Calculated properties

compound  system  functional  remark  apparent activation energy relative to the gas-phase reactant [eV]
reaction MoCp2Cl2* → MoCpCl2* + (Cp)* on Mo(110) precovered with 3.4 C2H5 per nm²  surface cell area 1.75 nm²  rev-vdW-DF2  this method missed its lab check on clean surfaces' barriers; any barrier to entering the layer is left out; only an estimate, as no saddle converged  -1.48
the reaction CH3OH* → CH2OH* + H* on Ru(0001) precovered with 1.3 (Cp) per nm²  1.59 nm² cell  rev-vdW-DF2  this method missed its lab check on clean surfaces' barriers; any barrier to entering the layer is left out  0.01